DFT results

Fe2InO4 [R-3m], -3% biaxial strain in the (0001) plane by PET-OMat-S (machine-learned potential) → volume per atom 12.2 Å3/atom
AgHgAsTe3 [Cc] by SevenNet-l3i5 (machine-learned potential) → shear modulus (VRH average) 7.73 GPa, Young's modulus E in the Hill approximation 20.16 GPa, Hill-averaged Poisson ratio 0.305, longitudinal sound speed in the polycrystalline material 2.082 km/s, polycrystalline shear wave velocity 1.103 km/s, elastic Debye temperature θ_D 114.0 K
KLuS2 (potassium lutetium sulfide) [R-3m], biaxial ε_∥ = +3%, (10-10) plane by DFT (LDA) → ΔE vs. the undeformed cell 12.79 meV atom⁻¹, mean in-plane stress (negative in compression) 3.007 GPa
LuB6 (lutetium hexaboride) [Pm-3m] by BLYP → electronic DOS in a window of about ±0.2 eV centered on the Fermi energy 0.123 states/eV per atom, shear modulus (VRH average) 59.94 GPa, Young's modulus E in the Hill approximation 160.6 GPa, second-order elastic constant C11 423.0 GPa, second-order elastic constant C12 38.38 GPa, second-order elastic constant C44 19.90 GPa